Calculated properties

CuAg4Co3 in P2/m, +0.5% (001) biaxial strain; EAM (force field); energy relative to the unstrained cell: 0.544 meV/atom; mean in-plane stress, positive in tension: 1.195 GPa